Relaxed structures from a DFT study of Mg on Ga's site at the P core of the 30° Shockley partial in GaP (F-43m)

They can include metastable forms and reference structures, such as a clean host or a free molecule. Learned potentials proposed many of the starting structures, and made any amorphous part.

The defect in the dipole's cell (Ga287MgP288, charge -1), relaxed in r2SCAN:
576
Lattice="20.6184 -18.908 0.9328 19.5518 18.908 -0.8187 0 0 15.4207" pbc="T T T"
P 12.015 9.059 -0.352
Ga 27.62 9.831 -0.274
P 16.53 5.895 -0.178
Ga 25.437 6.672 -0.196
P 18.738 9.032 -0.158
P 25.41 9.028 -0.2
Ga 14.261 9.829 -0.228
Ga 20.965 9.814 -0.152
P 14.287 12.195 -0.201
P 21.066 2.741 -0.068
Ga 16.582 3.533 -0.115
Ga 23.281 3.529 -0.092
P 23.22 5.887 -0.146
Ga 18.76 6.672 -0.147
P 20.968 12.174 -0.117
Ga 16.53 12.972 -0.128
Ga 23.19 12.96 -0.143
P 23.213 15.319 -0.072
Ga 14.617 0.372 0.032
Ga 21.175 0.382 0.047
P 16.593 15.333 -0.044
Ga 18.835 16.133 -0.018
P 12.495 -0.463 0.113
P 16.882 -3.545 0.211
Ga 25.826 -2.744 0.229
Ga 12.501 -2.794 0.274
P 30.426 -3.445 0.386
Ga 10.318 -6.052 0.457
Ga 30.408 -5.831 0.477
P 10.352 -3.744 0.464
P 8.07 -6.739 0.575
Ga 5.867 -2.782 0.695
Ga 32.695 -2.7 0.824
P 5.883 -0.405 0.811
Ga 3.745 0.426 0.919
P 39.644 -0.407 1.058
Ga 37.441 0.395 1.117
P 32.869 -0.354 1.227
P 4.056 2.774 1.151
Ga 6.333 3.537 1.217
P 6.385 5.905 1.314
Ga 33.164 3.603 1.441
P 33.2 5.952 1.478
Ga 8.638 6.673 1.492
P 9.188 -0.623 1.635
P 10.938 2.826 1.553
P 30.952 2.887 1.608
P 13.17 5.918 1.649
Ga 28.757 6.73 1.611
P 28.743 9.074 1.633
Ga 10.893 9.865 1.554
Ga 13.174 3.555 1.704
P 26.558 5.902 1.723
Ga 15.402 6.689 1.733
P 15.39 9.051 1.713
Ga 24.296 9.807 1.737
P 17.714 2.742 1.836
P 24.403 2.747 1.838
Ga 19.936 3.525 1.848
Ga 26.612 3.54 1.776
P 19.879 5.885 1.79
Ga 22.102 6.667 1.782
P 22.075 9.026 1.772
Ga 17.624 9.825 1.767
P 17.639 12.186 1.802
P 24.29 12.162 1.767
Ga 19.869 12.971 1.821
P 28.887 -0.389 1.882
Ga 24.533 0.388 1.936
P 19.92 15.332 1.902
Ga 22.148 16.131 1.884
P 15.638 -0.401 2.04
P 22.323 -0.404 1.973
Ga 17.845 0.384 1.994
P 18.011 -16.144 2.12
Ga 20.235 -15.346 2.088
P 20.232 -3.545 2.11
Ga 15.767 -2.757 2.14
Ga 22.455 -2.761 2.11
Mg 11.351 0.448 2.085
P 20.298 -12.985 2.164
Ga 15.864 -12.184 2.223
Ga 22.53 -12.198 2.173
P 15.869 -9.83 2.248
P 22.551 -9.835 2.202
Ga 24.787 -9.052 2.244
Ga 18.089 -9.045 2.205
P 18.067 -6.687 2.191
P 24.778 -6.688 2.219
Ga 20.289 -5.903 2.173
P 13.565 -3.561 2.236
P 26.973 -3.532 2.197
Ga 29.205 -2.707 2.237
Ga 30.941 0.629 2.241
Ga 13.612 -5.914 2.27
Ga 27.014 -5.893 2.287
Ga 9.18 -2.882 2.308
P 29.276 -9.852 2.387
Ga 11.419 -9.072 2.375
P 11.405 -6.726 2.405
P 31.533 -6.661 2.44
Ga 6.952 -5.966 2.516
Ga 33.786 -5.909 2.649
P 6.969 -3.623 2.568
Ga 7.218 0.361 2.61
P 33.84 -3.546 2.733
Ga 36.105 -2.777 2.825
P 2.732 -0.408 2.86
Ga 0.536 0.401 2.918
P 36.339 -0.418 3.027
Ga 34.146 0.363 3.124
P 7.496 2.697 3.126
P 34.249 2.753 3.326
Ga 9.775 3.473 3.438
Ga 32.096 6.721 3.426
Ga 29.885 3.696 3.548
P 9.762 5.863 3.463
P 29.857 6.019 3.54
P 12.014 9.05 3.509
Ga 12.008 6.667 3.552
Ga 14.256 9.83 3.629
Ga 27.631 9.833 3.579
P 14.325 2.727 3.681
P 27.725 2.758 3.696
Ga 16.562 3.517 3.739
P 16.521 5.883 3.676
P 23.226 5.889 3.707
Ga 18.753 6.666 3.71
Ga 25.443 6.681 3.656
P 18.738 9.03 3.696
P 25.415 9.037 3.654
Ga 20.966 9.816 3.704
P 14.278 12.198 3.658
P 20.979 12.179 3.737
Ga 16.521 12.971 3.732
Ga 23.205 12.968 3.711
Ga 27.801 0.375 3.825
P 21.07 2.742 3.783
Ga 23.283 3.53 3.76
P 16.576 15.333 3.822
P 23.258 15.333 3.782
Ga 18.816 16.13 3.842
P 19.003 -0.403 3.912
P 25.605 -0.403 3.903
Ga 21.206 0.385 3.89
P 21.333 -16.139 4.01
Ga 23.573 -15.342 4.019
Ga 19.11 -2.76 4.029
Ga 14.464 0.365 3.966
Ga 16.904 -15.35 4.065
P 16.963 -12.986 4.134
P 23.642 -12.98 4.104
Ga 19.185 -12.197 4.1
P 19.2 -9.835 4.129
Ga 21.428 -9.049 4.126
P 21.411 -6.689 4.109
Ga 16.951 -5.907 4.121
Ga 23.642 -5.907 4.132
P 16.9 -3.551 4.062
P 23.587 -3.549 4.06
Ga 25.816 -2.753 4.091
Ga 25.887 -12.2 4.165
P 25.916 -9.831 4.184
Ga 14.76 -9.053 4.187
P 14.738 -6.702 4.181
P 28.171 -6.66 4.24
P 30.441 -3.441 4.237
Ga 12.461 -2.797 4.19
P 12.277 -0.489 4.169
P 12.546 -9.846 4.27
Ga 28.159 -9.038 4.289
Ga 10.261 -5.898 4.321
Ga 30.413 -5.829 4.33
P 10.225 -3.517 4.329
P 8.061 -6.724 4.43
Ga 5.94 -2.793 4.539
P 6.187 -0.425 4.628
Ga 32.732 -2.731 4.667
Ga 3.947 0.394 4.749
Ga 31.01 0.625 4.721
P 39.579 -0.409 4.932
Ga 37.38 0.397 5.001
P 4.091 2.759 4.997
Ga 6.354 3.527 5.046
P 33.06 -0.411 5.072
P 6.394 5.898 5.159
Ga 33.185 3.608 5.276
P 33.208 5.955 5.334
Ga 8.639 6.679 5.347
P 30.988 2.87 5.425
Ga 10.893 9.866 5.409
P 10.94 2.653 5.485
P 13.145 5.87 5.509
Ga 28.752 6.736 5.491
P 28.741 9.078 5.497
Ga 13.182 3.494 5.582
Ga 26.603 3.544 5.612
P 19.883 5.886 5.643
P 26.553 5.905 5.578
Ga 15.386 6.663 5.587
Ga 22.105 6.668 5.635
P 15.38 9.03 5.566
P 22.077 9.027 5.627
Ga 17.617 9.813 5.62
Ga 24.298 9.807 5.592
P 24.291 12.163 5.628
P 29.065 -0.339 5.726
P 17.721 2.743 5.685
P 24.396 2.747 5.694
Ga 19.942 3.527 5.698
P 17.638 12.176 5.653
Ga 19.87 12.967 5.672
P 19.926 15.329 5.747
Ga 22.154 16.135 5.724
P 15.696 -0.411 5.85
P 22.301 -0.406 5.843
Ga 17.887 0.387 5.823
Ga 24.502 0.388 5.816
Ga 20.225 -15.344 5.946
P 17.998 -16.143 5.979
P 20.293 -12.983 6.02
Ga 22.524 -12.191 6.029
Ga 20.288 -5.904 6.032
P 20.23 -3.547 5.971
P 26.995 -3.514 6.049
Ga 15.783 -2.769 5.985
Ga 22.451 -2.762 5.969
Ga 15.87 -12.182 6.077
P 15.87 -9.828 6.108
P 22.551 -9.829 6.057
Ga 18.09 -9.045 6.063
Ga 24.788 -9.045 6.1
P 18.066 -6.688 6.051
P 24.785 -6.68 6.073
Ga 13.626 -5.947 6.123
Ga 27.023 -5.881 6.141
P 13.593 -3.604 6.081
Ga 29.234 -2.675 6.085
Ga 11.217 0.342 6.09
P 29.276 -9.85 6.244
Ga 11.419 -9.08 6.198
P 11.409 -6.735 6.196
P 31.53 -6.661 6.297
Ga 6.954 -5.97 6.381
Ga 9.169 -2.889 6.378
Ga 33.781 -5.907 6.515
P 6.956 -3.624 6.46
P 33.827 -3.543 6.613
P 2.765 -0.402 6.648
Ga 36.088 -2.766 6.692
Ga 0.563 0.402 6.723
Ga 7.097 0.402 6.679
P 36.269 -0.403 6.924
Ga 34.059 0.42 7.047
P 7.463 2.736 7.003
P 9.171 -0.598 7.076
P 34.236 2.784 7.192
Ga 9.764 3.457 7.327
P 9.764 5.847 7.308
Ga 32.089 6.725 7.28
Ga 29.892 3.593 7.382
P 29.873 5.95 7.386
Ga 12.007 6.663 7.408
P 12.013 9.045 7.361
Ga 27.621 9.831 7.437
P 14.369 2.736 7.547
P 27.708 2.775 7.541
P 16.529 5.893 7.531
Ga 25.438 6.673 7.514
P 25.411 9.03 7.511
Ga 14.258 9.822 7.483
P 14.285 12.189 7.51
Ga 27.879 0.422 7.618
P 21.067 2.741 7.64
Ga 16.591 3.534 7.594
Ga 23.282 3.53 7.617
P 23.22 5.888 7.564
Ga 18.76 6.671 7.564
P 18.738 9.032 7.552
Ga 20.965 9.814 7.559
P 20.969 12.174 7.593
Ga 16.528 12.969 7.583
Ga 23.191 12.959 7.567
P 23.215 15.319 7.639
P 25.666 -0.39 7.728
P 16.592 15.33 7.667
Ga 18.834 16.131 7.692
P 18.977 -0.402 7.782
Ga 14.635 0.39 7.774
Ga 21.185 0.383 7.759
P 21.341 -16.14 7.855
Ga 16.904 -15.348 7.927
Ga 23.583 -15.345 7.861
P 16.891 -3.549 7.925
P 23.598 -3.542 7.912
Ga 19.105 -2.76 7.888
Ga 25.826 -2.743 7.938
P 12.484 -0.447 7.91
P 16.963 -12.985 7.991
P 23.644 -12.983 7.95
Ga 19.185 -12.197 7.957
Ga 25.89 -12.21 8.013
P 19.204 -9.835 7.984
P 25.916 -9.838 8.038
Ga 14.752 -9.059 8.049
Ga 21.43 -9.048 7.982
P 21.417 -6.688 7.964
Ga 16.946 -5.908 7.98
Ga 23.647 -5.902 7.985
Ga 12.503 -2.814 8.008
P 12.528 -9.828 8.126
Ga 28.156 -9.041 8.145
P 14.732 -6.707 8.05
P 28.166 -6.663 8.097
P 30.425 -3.445 8.097
Ga 10.321 -6.059 8.168
Ga 30.407 -5.832 8.188
P 10.35 -3.745 8.177
P 8.072 -6.737 8.285
Ga 5.87 -2.79 8.401
Ga 32.694 -2.701 8.535
P 5.913 -0.412 8.53
Ga 3.764 0.422 8.635
P 39.643 -0.408 8.768
Ga 37.441 0.394 8.827
P 32.868 -0.355 8.937
P 4.061 2.772 8.862
Ga 6.335 3.54 8.924
P 6.385 5.905 9.024
Ga 33.164 3.602 9.151
P 33.201 5.95 9.188
Ga 8.641 6.661 9.202
P 9.218 -0.604 9.339
P 10.982 2.694 9.329
P 30.952 2.886 9.319
Ga 28.758 6.731 9.322
P 28.744 9.075 9.344
Ga 10.893 9.86 9.264
Ga 13.21 3.523 9.437
P 13.158 5.889 9.363
P 26.558 5.903 9.433
Ga 15.396 6.673 9.445
P 15.383 9.038 9.424
Ga 24.3 9.812 9.447
P 17.722 2.744 9.548
P 24.404 2.748 9.548
Ga 26.613 3.541 9.486
P 19.882 5.887 9.5
Ga 22.105 6.67 9.492
P 22.078 9.029 9.483
Ga 17.619 9.818 9.477
P 17.636 12.181 9.512
P 24.296 12.169 9.477
Ga 19.868 12.968 9.531
P 28.886 -0.388 9.592
Ga 24.539 0.39 9.646
Ga 19.944 3.528 9.558
P 19.92 15.33 9.612
Ga 22.148 16.13 9.595
P 22.332 -0.404 9.684
Ga 11.309 0.371 9.739
Ga 17.865 0.389 9.707
P 18.011 -16.145 9.831
Ga 20.234 -15.346 9.798
P 20.239 -3.547 9.821
Ga 22.46 -2.761 9.821
P 15.658 -0.402 9.755
P 20.296 -12.985 9.874
Ga 15.866 -12.19 9.933
Ga 22.527 -12.198 9.882
P 22.549 -9.835 9.912
Ga 18.091 -9.048 9.915
P 18.072 -6.691 9.902
P 24.777 -6.687 9.928
Ga 20.293 -5.905 9.884
P 26.972 -3.529 9.907
Ga 15.781 -2.761 9.852
Ga 29.204 -2.706 9.947
P 15.873 -9.837 9.96
Ga 24.784 -9.051 9.952
Ga 13.617 -5.925 9.985
Ga 27.011 -5.889 9.996
P 13.577 -3.568 9.953
Ga 9.197 -2.891 10.03
Ga 30.94 0.629 9.951
P 29.277 -9.862 10.096
Ga 11.42 -9.075 10.086
P 11.407 -6.727 10.117
P 31.532 -6.665 10.149
Ga 6.96 -5.958 10.226
P 6.977 -3.608 10.278
Ga 7.216 0.39 10.342
Ga 33.785 -5.911 10.359
P 33.838 -3.548 10.443
Ga 36.104 -2.778 10.535
P 2.734 -0.408 10.568
Ga 0.537 0.402 10.625
P 36.336 -0.419 10.736
Ga 34.145 0.362 10.834
P 7.499 2.712 10.841
P 34.248 2.753 11.036
Ga 32.097 6.72 11.136
Ga 9.785 3.443 11.188
P 9.77 5.84 11.161
P 12.013 9.045 11.217
Ga 29.885 3.696 11.258
P 29.857 6.019 11.25
Ga 12.01 6.662 11.267
Ga 14.256 9.826 11.34
Ga 27.633 9.837 11.29
P 14.346 2.738 11.409
P 27.726 2.759 11.407
P 16.524 5.887 11.389
P 23.228 5.892 11.418
Ga 18.757 6.669 11.421
Ga 25.445 6.683 11.366
P 18.739 9.031 11.407
P 25.417 9.04 11.364
Ga 20.968 9.817 11.414
P 14.277 12.195 11.367
P 20.98 12.18 11.447
Ga 16.52 12.97 11.442
Ga 23.206 12.97 11.422
Ga 27.802 0.376 11.537
P 21.074 2.744 11.494
Ga 16.582 3.524 11.456
Ga 23.287 3.532 11.47
P 16.575 15.331 11.531
P 23.259 15.335 11.492
P 19.018 -0.404 11.62
P 25.606 -0.402 11.615
Ga 21.218 0.387 11.6
Ga 18.814 16.129 11.552
P 21.333 -16.139 11.719
Ga 23.573 -15.341 11.729
Ga 19.117 -2.762 11.739
Ga 14.47 0.385 11.651
Ga 16.904 -15.352 11.776
P 16.963 -12.988 11.846
P 23.64 -12.98 11.812
Ga 19.185 -12.197 11.811
P 19.201 -9.836 11.841
Ga 21.428 -9.05 11.837
P 21.413 -6.69 11.821
Ga 16.957 -5.91 11.83
Ga 23.643 -5.907 11.843
P 16.907 -3.554 11.773
P 23.589 -3.548 11.772
Ga 25.817 -2.752 11.803
P 12.225 -0.412 11.771
Ga 25.883 -12.198 11.873
P 25.914 -9.829 11.892
Ga 14.763 -9.059 11.897
P 14.746 -6.71 11.89
P 28.169 -6.656 11.946
P 30.441 -3.44 11.946
Ga 12.444 -2.767 11.867
P 12.548 -9.847 11.981
Ga 28.156 -9.033 11.991
Ga 10.264 -5.898 12.034
Ga 30.412 -5.828 12.039
P 10.224 -3.51 12.049
P 8.063 -6.718 12.141
Ga 5.94 -2.787 12.254
P 6.185 -0.419 12.344
Ga 32.731 -2.731 12.377
Ga 31.01 0.625 12.432
Ga 3.942 0.397 12.458
P 39.576 -0.409 12.637
Ga 37.378 0.397 12.709
P 4.088 2.762 12.707
P 33.06 -0.411 12.782
Ga 6.347 3.534 12.768
P 6.392 5.906 12.864
Ga 33.185 3.608 12.987
P 33.208 5.955 13.045
Ga 8.636 6.692 13.037
P 30.988 2.871 13.136
Ga 10.893 9.87 13.116
P 10.933 2.673 13.213
P 13.146 5.875 13.223
Ga 28.753 6.738 13.201
P 28.741 9.08 13.207
Ga 13.184 3.499 13.307
Ga 26.604 3.545 13.322
P 26.553 5.906 13.289
Ga 15.387 6.665 13.301
Ga 22.107 6.669 13.345
P 15.381 9.032 13.277
P 22.077 9.027 13.337
Ga 17.618 9.814 13.331
Ga 24.298 9.808 13.303
P 24.29 12.163 13.338
P 29.065 -0.339 13.438
P 17.727 2.745 13.4
P 24.396 2.748 13.405
Ga 19.947 3.529 13.411
P 19.884 5.888 13.354
P 17.639 12.177 13.363
Ga 19.87 12.968 13.382
Ga 22.152 16.136 13.435
P 15.696 -0.408 13.532
Ga 17.887 0.388 13.517
Ga 24.502 0.389 13.528
P 19.925 15.329 13.456
P 22.302 -0.406 13.556
P 17.997 -16.143 13.69
Ga 20.224 -15.343 13.656
P 20.293 -12.982 13.731
Ga 22.524 -12.191 13.74
Ga 20.289 -5.904 13.743
P 20.231 -3.547 13.683
Ga 15.778 -2.765 13.686
Ga 22.452 -2.762 13.68
Ga 15.87 -12.182 13.788
P 15.871 -9.828 13.82
P 22.551 -9.829 13.767
Ga 18.09 -9.045 13.774
Ga 24.789 -9.045 13.811
P 18.067 -6.688 13.763
P 24.786 -6.68 13.784
Ga 13.623 -5.934 13.814
P 13.583 -3.587 13.76
P 26.995 -3.514 13.76
Ga 29.234 -2.675 13.796
Ga 11.179 0.357 13.792
P 29.275 -9.84 13.94
Ga 11.419 -9.078 13.908
P 11.41 -6.733 13.907
Ga 27.024 -5.88 13.85
P 31.53 -6.657 14.005
Ga 6.952 -5.968 14.094
Ga 9.159 -2.878 14.1
Ga 33.782 -5.905 14.224
P 6.951 -3.624 14.173
P 33.827 -3.542 14.322
Ga 36.089 -2.765 14.402
P 2.754 -0.4 14.353
Ga 0.555 0.403 14.429
Ga 7.09 0.411 14.397
P 36.269 -0.402 14.634
P 7.462 2.75 14.713
P 9.147 -0.6 14.798
Ga 34.059 0.421 14.757
P 34.236 2.785 14.903
Ga 9.75 3.531 15.033
P 9.751 5.901 14.994
Ga 32.089 6.727 14.99
Ga 29.892 3.593 15.093
P 29.873 5.951 15.096
Ga 12.006 6.68 15.118
Ga 27.878 0.422 15.329
P 14.364 2.733 15.261
P 27.708 2.775 15.252
P 25.665 -0.391 15.441
P 18.964 -0.401 15.488
P 21.339 -16.139 15.565
Ga 16.904 -15.346 15.638
Ga 23.58 -15.343 15.573
P 23.597 -3.542 15.624
Ga 19.097 -2.758 15.596
P 16.963 -12.984 15.703
P 23.645 -12.981 15.66
Ga 19.185 -12.196 15.668
Ga 25.892 -12.209 15.724
P 19.204 -9.834 15.696
P 25.917 -9.837 15.747
Ga 21.431 -9.048 15.693
P 21.417 -6.687 15.676
Ga 16.94 -5.902 15.688
Ga 23.647 -5.902 15.696
P 12.527 -9.826 15.836
Ga 14.749 -9.049 15.755
P 14.724 -6.695 15.751
P 28.167 -6.663 15.806
Ga 28.158 -9.041 15.851
